Computed values

HSE06 gives cubic FeBe5 (space group F-43m) (moments aligned ferromagnetically) (remark: doubtful: it includes the strain energy of another functional's geometry) an enthalpy of formation of 0.02 eV atom⁻¹.
r2SCAN gives rhombohedral GaIn4As5 (space group R-3m) an enthalpy of formation of -0.12 eV atom⁻¹.
BEEF-vdW gives tetragonal Au2AsBi (space group I-42d) (remark: doubtful: it includes the strain energy of another functional's geometry) an enthalpy of formation of 0.18 eV atom⁻¹.
HSE06 gives orthorhombic MoNbO5 (space group Pmma) (remark: doubtful: it includes the strain energy of another functional's geometry) an enthalpy of formation of -2.17 eV atom⁻¹.
LDA gives BaPtSn (space group P213) (remark: doubtful: it includes the strain energy of another functional's geometry) an enthalpy of formation of -0.82 eV atom⁻¹.
PBEsol predicts that tetragonal In3B2Sb5 (space group I-4m2) has an enthalpy of formation of 0.32 eV atom⁻¹.
PET-OMat-S (machine-learned potential) predicts that trigonal VCrRbCl6 (space group P-31c) has an enthalpy of formation of -1.55 eV atom⁻¹.
r2SCAN gives NbMoC2 (space group P-6m2) an enthalpy of formation of -0.24 eV atom⁻¹.
rMS-RPBEl predicts that Pt4Se (space group P-421c) (remark: doubtful: it includes the strain energy of another functional's geometry) has an enthalpy of formation of 0.20 eV atom⁻¹.
r2SCAN gives orthorhombic Au3Ba2P3 (space group Immm) an enthalpy of formation of -0.66 eV atom⁻¹.
MACE-MPA-0 (machine-learned potential) gives hexagonal Cu2Au3Ba (space group P6/mmm) an enthalpy of formation of -0.32 eV atom⁻¹.
optB88-vdW gives tetragonal Ga2Nb2Fe (space group P4/mbm) (remark: doubtful: it includes the strain energy of another functional's geometry) an enthalpy of formation of -0.15 eV atom⁻¹.
OFR2 gives Nb5Pt (space group C2/m) an enthalpy of formation of -0.26 eV atom⁻¹.
HSE06 gives tetragonal Zn5TiZr4 (space group P4/mmm) (remark: doubtful: it includes the strain energy of another functional's geometry) an enthalpy of formation of -0.26 eV atom⁻¹.
PBEsol predicts that rhombohedral EuOF has an enthalpy of formation of -3.44 eV atom⁻¹.
PBEsol gives monoclinic InSc6AlN8 (space group C2/m) an enthalpy of formation of -1.65 eV atom⁻¹.